Computed values

rutile TiO2 with 1 Hf for Ti in 8 formula units, (110) film clamped to the lattice of RuO2, space group P1, the ideal rutile cell's axes a ≤ b by DFT-PBEsol (remark: the same calculation in r2SCAN+rVV10 missed its lab check; functionals disagree on how polar it is; for one orientation of the dopants; the cell is polar, so this may be a frozen ferroelectric's response; r2SCAN+rVV10 missed a lab check of how strain shifts anatase's soft mode; undoped rutile TiO2 comes out much too soft) -> soft phonon frequency for polarization along a 46 1/cm, soft-mode wavenumber along b 46 1/cm, wavenumber of the soft transverse optical phonon polarised along c 34 1/cm, relative contribution of the soft mode to the lattice dielectric constant along a 0.25, b-axis soft-mode contribution normalized to the b-axis ionic dielectric constant 0.48, soft-mode share of the c-axis lattice permittivity 0.15
B1 MgO with 4 substitutional Be on the Mg sublattice per 16-formula-unit supercell, one quasi-random cell, (001) film clamped to the lattice of VN, space group P1, pseudocubic axes a ≤ b by r²SCAN+rVV10 (remark: this method missed its lab check; r2SCAN+rVV10 missed a lab check of how strain shifts anatase's soft mode) -> soft phonon frequency for polarization along a 403 1/cm, soft-mode wavenumber along b 397 1/cm, wavenumber of the soft transverse optical phonon polarised along c 446 1/cm, relative contribution of the soft mode to the lattice dielectric constant along a 0.10, b-axis soft-mode contribution normalized to the b-axis ionic dielectric constant 0.10, soft-mode share of the c-axis lattice permittivity 0.10
rutile phase of TiO2, (101) film strained 25% of the way to the lattice of RhO2, space group P21/c, the ideal rutile cell's axes by r²SCAN+rVV10 (remark: this method missed its lab check; r2SCAN+rVV10 missed a lab check of how strain shifts anatase's soft mode; undoped rutile TiO2 comes out much too soft) -> soft phonon frequency for polarization along a 111 1/cm, soft-mode wavenumber along b 121 1/cm, wavenumber of the soft transverse optical phonon polarised along c 111 1/cm, relative contribution of the soft mode to the lattice dielectric constant along a 0.48, b-axis soft-mode contribution normalized to the b-axis ionic dielectric constant 0.98, soft-mode share of the c-axis lattice permittivity 0.58
(111) MgO/BeO superlattice in the rock-salt structure, 5 and 1 cation planes in turn, stress-free, space group C2/m, pseudocubic axes a ≤ b ≤ c by r²SCAN+rVV10 (remark: this method missed its lab check) -> soft phonon frequency for polarization along a 404 1/cm, soft-mode wavenumber along b 404 1/cm, wavenumber of the soft transverse optical phonon polarised along c 264 1/cm, relative contribution of the soft mode to the lattice dielectric constant along a 0.13, b-axis soft-mode contribution normalized to the b-axis ionic dielectric constant 0.21, soft-mode share of the c-axis lattice permittivity 0.11
anatase TiO2 with 4 Ta for Ti and 1 Ti vacancy in 12 formula units, lowest arrangement found, stress-free, space group P1, the ideal anatase cell's axes a ≤ b by DFT-PBEsol (remark: the same calculation in r2SCAN+rVV10 missed its lab check) -> soft phonon frequency for polarization along a 223 1/cm, soft-mode wavenumber along b 184 1/cm, wavenumber of the soft transverse optical phonon polarised along c 296 1/cm, relative contribution of the soft mode to the lattice dielectric constant along a 0.15, b-axis soft-mode contribution normalized to the b-axis ionic dielectric constant 0.24, soft-mode share of the c-axis lattice permittivity 0.20
rutile TiO2 with 1 Ta for Ti and 1 N for O in 16 formula units, lowest arrangement found, stress-free, space group Cm, the ideal rutile cell's axes a ≤ b by DFT-PBEsol (remark: the same calculation in r2SCAN+rVV10 missed its lab check; functionals disagree on how polar it is; the cell is polar, so this may be a frozen ferroelectric's response; undoped rutile TiO2 comes out much too soft) -> soft phonon frequency for polarization along a 48 1/cm, soft-mode wavenumber along b 48 1/cm, wavenumber of the soft transverse optical phonon polarised along c 46 1/cm, relative contribution of the soft mode to the lattice dielectric constant along a 0.36, b-axis soft-mode contribution normalized to the b-axis ionic dielectric constant 0.36, soft-mode share of the c-axis lattice permittivity 0.68
(001) MgO/CaO superlattice in the rock-salt structure, 1 and 1 cation planes in turn, stress-free, space group P4/mmm, pseudocubic axes a ≤ b by r²SCAN+rVV10 (remark: this method missed its lab check) -> soft phonon frequency for polarization along a 131 1/cm, soft-mode wavenumber along b 131 1/cm, wavenumber of the soft transverse optical phonon polarised along c 112 1/cm, relative contribution of the soft mode to the lattice dielectric constant along a 0.93, b-axis soft-mode contribution normalized to the b-axis ionic dielectric constant 0.93, soft-mode share of the c-axis lattice permittivity 0.96
perovskite SrTiO3 with 1 N for O and 1 F for O in 4 formula units, lowest arrangement found, stress-free, space group Pm, pseudocubic axes a ≤ b ≤ c by r²SCAN+rVV10 (remark: this method missed its lab check; functionals give different space groups; the cell is polar, so this may be a frozen ferroelectric's response; omits the quantum motion that keeps real SrTiO3 non-polar) -> soft phonon frequency for polarization along a 114 1/cm, soft-mode wavenumber along b 150 1/cm, wavenumber of the soft transverse optical phonon polarised along c 135 1/cm, relative contribution of the soft mode to the lattice dielectric constant along a 0.23, b-axis soft-mode contribution normalized to the b-axis ionic dielectric constant 0.78, soft-mode share of the c-axis lattice permittivity 0.43
Si-doped rutile TiO2 (3 Si replacing Ti in 8 formula units), one quasi-random cell, stress-free, space group C2/m, the ideal rutile cell's axes a ≤ b by DFT (LDA) (remark: the same calculation in r2SCAN+rVV10 missed its lab check; functionals give different space groups; undoped rutile TiO2 comes out much too soft) -> soft phonon frequency for polarization along a 171 1/cm, soft-mode wavenumber along b 171 1/cm, wavenumber of the soft transverse optical phonon polarised along c 261 1/cm, relative contribution of the soft mode to the lattice dielectric constant along a 0.45, b-axis soft-mode contribution normalized to the b-axis ionic dielectric constant 0.45, soft-mode share of the c-axis lattice permittivity 0.18
anatase TiO2 with 1 Ge for Ti in 8 formula units, stress-free, space group P-42m, the ideal anatase cell's axes a ≤ b by DFT-PBEsol (remark: the same calculation in r2SCAN+rVV10 missed its lab check) -> soft phonon frequency for polarization along a 183 1/cm, soft-mode wavenumber along b 183 1/cm, wavenumber of the soft transverse optical phonon polarised along c 334 1/cm, relative contribution of the soft mode to the lattice dielectric constant along a 0.10, b-axis soft-mode contribution normalized to the b-axis ionic dielectric constant 0.10, soft-mode share of the c-axis lattice permittivity 0.45
8-formula-unit CaTiO3 perovskite supercell with 1 Mg substituted for Ca, stress-free, space group Pm, pseudocubic axes a ≤ b ≤ c by DFT (LDA) (remark: the same calculation in r2SCAN+rVV10 missed its lab check; the cell is polar, so this may be a frozen ferroelectric's response) -> soft phonon frequency for polarization along a 121 1/cm, soft-mode wavenumber along b 79 1/cm, wavenumber of the soft transverse optical phonon polarised along c 96 1/cm, relative contribution of the soft mode to the lattice dielectric constant along a 0.30, b-axis soft-mode contribution normalized to the b-axis ionic dielectric constant 0.31, soft-mode share of the c-axis lattice permittivity 0.10
rutile TiO2 with 2 Ga for Ti and 1 O vacancy in 8 formula units, lowest arrangement found, (110) film at +2% biaxial strain, space group P1, the ideal rutile cell's axes a ≤ b by DFT (LDA) (remark: the same calculation in r2SCAN+rVV10 missed its lab check; for one orientation of the dopants; the cell is polar, so this may be a frozen ferroelectric's response; r2SCAN+rVV10 missed a lab check of how strain shifts anatase's soft mode; undoped rutile TiO2 comes out much too soft) -> soft phonon frequency for polarization along a 197 1/cm, soft-mode wavenumber along b 87 1/cm, wavenumber of the soft transverse optical phonon polarised along c 87 1/cm, relative contribution of the soft mode to the lattice dielectric constant along a 0.17, b-axis soft-mode contribution normalized to the b-axis ionic dielectric constant 0.10, soft-mode share of the c-axis lattice permittivity 0.21
rutile-structured TiO2 with 2 aluminum substituted for titanium and 1 missing oxygen atom per 16 formula units, lowest arrangement found, stress-free, space group Cm, the ideal rutile cell's axes a ≤ b by DFT-PBEsol (remark: the same calculation in r2SCAN+rVV10 missed its lab check; functionals disagree on whether it's polar; the cell is polar, so this may be a frozen ferroelectric's response; undoped rutile TiO2 comes out much too soft) -> soft phonon frequency for polarization along a 65 1/cm, soft-mode wavenumber along b 65 1/cm, wavenumber of the soft transverse optical phonon polarised along c 65 1/cm, relative contribution of the soft mode to the lattice dielectric constant along a 0.26, b-axis soft-mode contribution normalized to the b-axis ionic dielectric constant 0.26, soft-mode share of the c-axis lattice permittivity 0.43
rutile (001) TiO2/HfO2 SL, 1 and 3 cation planes in turn, stress-free, space group Cmmm, the ideal rutile cell's axes a ≤ b by r²SCAN+rVV10 (remark: this method missed its lab check; undoped rutile TiO2 comes out much too soft) -> soft phonon frequency for polarization along a 182 1/cm, soft-mode wavenumber along b 182 1/cm, wavenumber of the soft transverse optical phonon polarised along c 90 1/cm, relative contribution of the soft mode to the lattice dielectric constant along a 0.37, b-axis soft-mode contribution normalized to the b-axis ionic dielectric constant 0.37, soft-mode share of the c-axis lattice permittivity 0.27
rutile (100) TiO2/SiO2 SL, 3 and 3 cation planes in turn, stress-free, space group P2/m, the ideal rutile cell's axes by DFT (LDA) (remark: the same calculation in r2SCAN+rVV10 missed its lab check; undoped rutile TiO2 comes out much too soft) -> soft phonon frequency for polarization along a 329 1/cm, soft-mode wavenumber along b 222 1/cm, wavenumber of the soft transverse optical phonon polarised along c 121 1/cm, relative contribution of the soft mode to the lattice dielectric constant along a 0.58, b-axis soft-mode contribution normalized to the b-axis ionic dielectric constant 0.22, soft-mode share of the c-axis lattice permittivity 0.23
perovskite CaTiO3 with 1 Ca replaced by La and 1 Ti by Ga in a supercell of 8 formula units, one quasi-random cell, stress-free, space group P1, pseudocubic axes a ≤ b ≤ c by DFT (LDA) (remark: the same calculation in r2SCAN+rVV10 missed its lab check; the cell is polar, so this may be a frozen ferroelectric's response) -> soft phonon frequency for polarization along a 141 1/cm, soft-mode wavenumber along b 79 1/cm, wavenumber of the soft transverse optical phonon polarised along c 95 1/cm, relative contribution of the soft mode to the lattice dielectric constant along a 0.29, b-axis soft-mode contribution normalized to the b-axis ionic dielectric constant 0.46, soft-mode share of the c-axis lattice permittivity 0.22